Calculated properties

1. Pb5SSe2Te2 (space group Immm), neutral Se_Pb center (next to 2 S and 4 Te), 30-atom cell, chemical potentials of the pure elements: MACE-MPA-0 (machine-learned potential) formation energy 1.6 eV
2. SrGa6 (space group P4/mmm), neutral Sr interstitial, 28-atom cell, Sr-rich: WC (remark: doubtful: it includes the strain energy of another functional's geometry) formation energy 2.9 eV
3. La2Rh4InSn3 (space group P-4m2), neutral In_Sn center (4-fold site), 30-atom cell, chemical potentials of the pure elements: DFT-HSE06 (remark: doubtful: it includes the strain energy of another functional's geometry) formation energy 0.4 eV
4. CdHgZn2Te4 (space group Amm2), neutral Cu_i center, 32-atom cell, chemical potentials of the pure elements: DFT-r2SCAN formation energy 2.0 eV
5. NaAlPb2O6 (space group R3), neutral Na_Al center, 40-atom cell, chemical potentials of the pure elements: DFT-PBEsol formation energy 8.4 eV
6. La2Pt4GeSi3 (space group P-4m2), neutral v_Pt center (site 2 of 3), 30-atom cell, chemical potentials of the pure elements: PET-OMAD-S (machine-learned potential) formation energy 2.1 eV
7. Ba2BiNbO6 (space group I4/m), neutral Nb-on-Bi antisite, 40-atom cell, from the pure elements: r2SCAN+D3(BJ) formation energy -2.8 eV
8. Hf3NbS8 (space group P-3m1), neutral Nb_i center, 36-atom cell, chemical potentials of the pure elements: HSE06+D3(BJ) (remark: doubtful: it includes the strain energy of another functional's geometry) formation energy -2.4 eV